| Crystal | Space group | Case | Functional | Remark | Result |
|---|---|---|---|---|---|
| PdCa<sub>2</sub>N<sub>2</sub> | I4/mmm, No. 139 | - | r2SCAN | - | ρ<sub>ph</sub>(300 K) in the ab plane 36.67 uOhm cm; c-axis ρ<sub>e</sub>-ph at 300 K 34.71 uOhm cm; electron-phonon coupling parameter 0.378; mean free path of electrons at 300 K 5.176 nm |
| In<sub>3</sub>AlSc<sub>4</sub>O<sub>12</sub> | P-1, No. 2 | - | PBEsol | - | average electronic part of the relative permittivity 4.848; static refractive index n(0) averaged over directions 2.202 |
| Be4TeS3 | Pm | - | rVV10 | - | V/N 18.2 A^3/atom |
| Ag<sub>2</sub>Hf | P6/mmm, No. 191 | - | HSE06 | - | lowest zone-centre optic mode frequency (negative when imaginary) 51.63 cm-1 |
| Zn<sub>2</sub>MnBa<sub>2</sub>As<sub>2</sub>O<sub>2</sub> | I4/mmm, No. 139 | - | HSE06 | - | V/N 19.6 A^3/atom |
| HgMg<sub>3</sub>S<sub>2</sub>Se<sub>2</sub> | R3m, No. 160 | - | PBEsol | - | conduction-band effective mass 0.16 mₑ |
| SrCa3Pt4Ga2 | C2 | - | MACE-MPA-0 (machine-learned potential) | - | shear modulus (VRH average) 34.19 GPa; Hill Young's modulus E<sub>H</sub> 88.36 GPa; largest normal-mode wavenumber at the simulation cell's Brillouin-zone center 195.4 cm-1; mixing energy relative to Ca<sub>2</sub>Pt<sub>2</sub>Ga and Sr<sub>2</sub>Pt<sub>2</sub>Ga in the Immm structure 7.574 meV atom⁻¹; ν<sub>H</sub> 0.292; longitudinal wave velocity of the polycrystalline aggregate 3.720 km/s |
| Ga2SiS | I-42d | +2% uniaxial strain along [100] | HSE06 | - | theoretical energy gap 2.03 eV |
| Rh<sub>4</sub>PtIr<sub>3</sub> | R-3m, No. 166 | - | PBEsol | - | V/N 13.9 A^3/atom |
| NiPd<sub>2</sub>Ta | P4/mmm, No. 123 | - | vdW-DF2 | - | lowest zone-centre optic mode frequency (negative when imaginary) 86.19 cm-1 |
| Cd<sub>2</sub>MgSTe<sub>2</sub> | Cm, No. 8 | - | PBEsol | doubtful | static ε<sub>r</sub> 10.1 |
| FePt5 | Cmmm | - | EAM (force field) | - | V/N 14.3 A^3/atom |
| NbW2Mo2C5 | P3m1 | - | PBEsol | - | V/N 10.4 A^3/atom |
| NiRu | Pmmn, No. 59 | - | AM05 | - | V/N 11.9 A^3/atom |
| NaLiCdTiO4 | I-4 | - | DD-r²SCANH | - | theoretical energy gap 5.88 eV |
| InScNa<sub>2</sub>Br<sub>6</sub> | R3, No. 146 | - | HSEsol+SOC | - | theoretical energy gap 3.30 eV |
| GaAgPtPd | I4/mmm, No. 139 | - | r²SCAN+SOC | - | mean density of states in a window of roughly ±0.4 eV centred on E<sub>F</sub> 0.265 states/eV per atom; mixing energy relative to Pt<sub>2</sub>AgGa and Pd<sub>2</sub>AgGa in the P4/mmm structure -14.24 meV atom⁻¹ |
| ottemannite Sn2S3 | Pnma | -1.5% biaxial strain in the (001) plane, other dimensions held | LDA | - | E(ε) − E(0) 3.440 meV atom⁻¹; mean in-plane stress σ<sub>∥</sub> (positive = tensile) -1.734 GPa |
| TiZn2Ir | P4/mmm | - | PBEsol | doubtful: the cell and its end members may not have kept one structure | mixing energy relative to TiIr<sub>3</sub> and TiZn<sub>3</sub> in the Pm-3m structure 10.72 meV atom⁻¹ |
| Ga<sub>3</sub>Cu<sub>2</sub>Sc | P6/mmm, No. 191 | - | MS-B86bl | - | mean density of states in a window of roughly ±0.2 eV centred on E<sub>F</sub> 0.299 states/eV per atom |
| Ag2AlGaS4 | I-4 | - | HSE06 | - | theoretical energy gap 2.71 eV |
| NaRhSe2 | R-3m | - | PBEsol | without LO-TO splitting | highest optical phonon frequency at Γ 240 cm-1 |
| rhombohedral V<sub>2</sub>O<sub>3</sub> | - | -1% (10-10) biaxial strain | PBEsol | - | lowest zone-centre optic mode frequency (negative when imaginary) 222.1 cm-1 |
| C2F6O3 | P-1 | at 4.5 GPa | rVV10 | - | lowest zone-centre optic mode frequency (negative when imaginary) 59.12 cm-1 |